HISS predicts that MnPt2Ni2 (space group C2/m) has a magnetization M of 1.42 μB per atom.

PET-OMAD-S (machine-learned potential) predicts that orthorhombic SrCa<sub>3</sub>Au<sub>4</sub>Sb<sub>4</sub> (space group Fmm2, No. 42) has a formation energy of -0.79 eV per atom.

DFT-r2SCAN gives Sc3Au2Rh (space group P4/mmm) a formation energy of -0.93 eV per atom.

DD-r2SCANH predicts that Janus SnSSe (under uniaxial strain of +1% in the [11-20] direction) has a calculated minimum direct energy gap of 2.331 eV.

DFT-PBEsol predicts that hexagonal Y<sub>3</sub>CoAl<sub>3</sub>Sn<sub>2</sub> (space group P-62m, No. 189) (remark: without LO-TO splitting) has a highest Γ-point phonon frequency of 341 cm-1.

DFT-r2SCAN predicts that monoclinic SrO<sub>4</sub> (space group C2/c, No. 15) has a formation energy of -1.09 eV per atom.

PET-MAD-S 1.6 (machine-learned potential) gives chalcopyrite InGaSb<sub>2</sub> a cell volume per atom of 31.8 Å³ per atom.

DFT-HSE06 predicts that zinc-blende CdSe (space group F-43m, No. 216) ((111) plane strained biaxially by -1.5%) has a calculated band-gap energy of 1.49 eV. Measurements on unstrained CdSe (sphalerite, F-43m) find a band gap of 1.7 eV (300 K, direct).